r2SCAN+U+rVV10 run on Al2Mo3O12 [Ia-3d] finished: net magnetization = 0.00 μB per atom
r2SCANh run on monoclinic Sn5Ga19AuO40 [Cm] (remark: the magnetic order is undecided) finished: net magnetization = 0.03 μB per atom
r²SCAN run on hexagonal InPtDy [P-62m] (remark: 4f moments left out) finished: net magnetization = 0.00 μB per atom
r²SCAN run on tetragonal Ga4Pt17Mg3 [P422] finished: net magnetization = 0.00 μB per atom
HSE06 run on langasite-type SnGa5La3O14 finished: net magnetization = 0.00 μB per atom
HSE06+D3 run on hexagonal MoSeS [P63mc] finished: net magnetization = 0.00 μB per atom
r²SCAN run on monoclinic PdRhBa2 [Cm] finished: net magnetization = 0.00 μB per atom
r2SCAN+U run on orthorhombic Mg6Bi2O9 [Aem2] finished: net magnetization = 0.00 μB per atom
r²SCAN run on orthorhombic Al3BeMgBO8 [Pmn21] finished: net magnetization = 0.00 μB per atom
HSE06 run on Zn28PdO30 [Cm] finished: net magnetization = 0.00 μB per atom
r²SCAN run on In2Zr9N9 [I4/mmm] finished: net magnetization = 0.00 μB per atom
r²SCAN run on tetragonal Li4OBrCl [P4/nmm] finished: net magnetization = 0.00 μB per atom
r2SCAN+U run on triclinic Ba4Mn4MoO28P7 [P1] (remark: the magnetic order is undecided) finished: net magnetization = 0.02 μB per atom
r²SCAN run on SrMnO3 [Pnma] finished: net magnetization = 0.00 μB per atom
r²SCAN run on MgZn2-type Re2Er (remark: 4f moments left out) finished: net magnetization = 0.00 μB per atom
r²SCAN run on orthorhombic AlSi2C2N [Cmc21] finished: net magnetization = 0.00 μB per atom